Crystal  Symmetry  Case  Functional  Remark  Result
CoPS  Pmn21  -  PET-OMat-S (machine-learned potential)  without LO-TO splitting  highest-frequency Γ mode without LO–TO splitting 446 1/cm
La7RuPt4  Cm  -  PBEsol  -  N(E) within ~0.4 eV of E<sub>F</sub> 0.741 states/eV per atom
In<sub>3</sub>Sb<sub>2</sub>  P-3m1, no. 164  (10-10) surface plane, 17.0 Å film  PBEsol  -  work function Φ 4.30 eV
ordered In<sub>0.4</sub>Al<sub>0.6</sub>P<sub>0.6</sub>As<sub>0.4</sub>  Cm, no. 8  (010) surface plane, 6.1 Å film  r²SCAN  -  calculated minimum vertical band gap 1.003 eV
Zr<sub>5</sub>TaC<sub>2</sub>N<sub>4</sub>  P-6m2, no. 187  neutral vacancy on the Ta sublattice, 48-atom cell, from the pure elements  r2SCAN+D3(BJ)  -  E<sub>form</sub> 4.12 eV
Mn<sub>2</sub>CoAl  F-43m, no. 216  -  optB88-vdW  doubtful: the moment doesn't fit the electron count, so bands are partly filled on this k-mesh  maximum atom-resolved spin moment 3.099 μ_B
CrPd<sub>2</sub>Au<sub>6</sub>  C2/m, no. 12  (001) surface plane, 6.1 Å film  PBEsol  not the ground state  surface formation energy 1.40 J/m2
Sc<sub>2</sub>Mn<sub>2</sub>CoAl  C2/m, no. 12  -  optB86b-vdW  -  N(E) within ~0.4 eV of E<sub>F</sub> 0.996 states/eV per atom; spin polarization near the Fermi level -0.49 %; maximum atom-resolved spin moment 0.772 μ_B
ordered Hg<sub>0.5</sub>Zn<sub>0.5</sub>Te  Pmn2<sub>1</sub>, no. 31  (100) surface plane, 8.9 Å film  PET-OMat-S (machine-learned potential)  -  surface formation energy 0.14 J/m2
Ba<sub>2</sub>TiRuO<sub>6</sub>  P4/mmm, no. 123  neutral Ru on the Ti site, 40-atom cell  PBEsol  -  N(E) within ~0.4 eV of E<sub>F</sub> 0.428 states/eV per atom; spin polarization near the Fermi level -3.44 %; net spin magnetic moment per cell 4.975 μ_B; maximum atom-resolved spin moment 0.962 μ_B
K<sub>3</sub>ScTa<sub>2</sub>O<sub>9</sub>  P-3m1, no. 164  neutral vacancy on the Ta sublattice, 30-atom cell, from the pure elements  vdW-DF  doubtful: it includes the strain energy of another functional's geometry  E<sub>form</sub> 18.46 eV
La4Ag3Zn  P4/mmm  -  r²SCAN  -  N(E) within ~0.4 eV of E<sub>F</sub> 0.960 states/eV per atom
Ti<sub>4</sub>Ru<sub>5</sub>Al  P4/mmm, no. 123  (101) surface plane, 8.9 Å film  PBEsol  -  work function Φ 3.71 eV
SrSbO<sub>2</sub>Cl  P2<sub>1</sub>/m, no. 11  (010) surface plane, 8.3 Å film  PBEsol  -  calculated minimum vertical band gap 3.165 eV
ScZrZn<sub>3</sub>  Cmcm, no. 63  (010) surface plane, 12.7 Å film  HSE06  -  work function Φ 3.17 eV
La2Fe2GeSi  P4mm  neutral Fe vacancy, 24-atom cell  SCAN  -  N(E) within ~0.4 eV of E<sub>F</sub> 0.811 states/eV per atom
Ti<sub>2</sub>NbC<sub>2</sub>N  I4mm, no. 107  -  PET-OMat-S (machine-learned potential)  -  ΔE<sub>f</sub> -1.06 eV/atom
Sr<sub>2</sub>In<sub>7</sub>Ge  P-4m2, no. 115  neutral Sr interstitial, 30-atom cell  r2SCAN+SOC  -  N(E) within ~0.4 eV of E<sub>F</sub> 0.369 states/eV per atom
Pb<sub>3</sub>Cd<sub>3</sub>S<sub>5</sub>Se  P1, no. 1  neutral Cd on the Pb site (site 2 of 3), 24-atom cell  r²SCAN  -  average outward movement of the atoms coordinating the defect site -0.136 Å; largest host-atom relaxation distance 0.482 Å
CrNi14Ga  P4/mmm  neutral Ni vacancy (site 2 of 5), 32-atom cell, from the pure elements  GAM  doubtful: it includes the strain energy of another functional's geometry  E<sub>form</sub> 1.84 eV
MgHf<sub>2</sub>O<sub>5</sub>  Cmcm, no. 63  -  r²SCAN  -  volume per atom 13.1 Å³ per atom
FePt<sub>3</sub>Ga  C2/c, no. 15  (001) surface plane, 6.6 Å film  r²SCAN  -  net spin moment 0.77 μ_B/atom
Mo2IrCo  P4/mmm  -  PBEsol  -  ΔE<sub>f</sub> -0.13 eV/atom
Fe<sub>4</sub>Pt<sub>5</sub>Ni  P4/mmm, no. 123  Mn atom occupying a Pt lattice site (site 3 of 3), 20% Mn  BLYP  -  N(E) within ~0.4 eV of E<sub>F</sub> 1.022 states/eV per atom; spin polarization near the Fermi level -24.94 %; net spin magnetic moment per cell 16.81 μ_B; maximum atom-resolved spin moment 3.226 μ_B
LiNbIrAl  F-43m  -  r²SCAN  -  cell length a 6.139 Å
LaCoNiP2  I-4m2  (100) surface, 3.8 Å film  r²SCAN  -  surface formation energy 1.25 J/m2
LiCaSb  Pnma  (001) surface, 4.1 Å film  PBEsol  -  surface formation energy 0.71 J/m2
Zr3As2  Pnma  (100) surface, 10.5 Å film  LDA  -  N(E) within ~0.2 eV of E<sub>F</sub> 0.918 states/eV per atom
LiZrAu<sub>4</sub>  F-43m, no. 216  -  LDA  doubtful: it includes the strain energy of another functional's geometry  ΔE<sub>f</sub> -0.24 eV/atom
L10 CoPt  P4/mmm  Ta substituting for Co, 1 in 16  HSE06  -  N(E) within ~0.4 eV of E<sub>F</sub> 0.313 states/eV per atom; spin polarization near the Fermi level -26.55 %; net spin magnetic moment per cell 36.58 μ_B; maximum atom-resolved spin moment 2.457 μ_B
NaCaYF<sub>6</sub>  P3, no. 143  neutral vacancy on the F sublattice (next to 2 Ca, 8 F, 1 Na and 1 Y), 27-atom cell  AM05  -  calculated width of the largest electronic gap close to E<sub>F</sub> 5.467 eV; calculated energy of the lowest unoccupied state relative to the highest occupied state 0.985 eV
ordered Mg<sub>0.5</sub>Cd<sub>0.5</sub>Se  P-4m2, no. 115  -  vdW-DF3-opt1  doubtful: it includes the strain energy of another functional's geometry  alloy formation enthalpy from the F-43m parent compounds CdSe and MgSe 1.118 meV atom⁻¹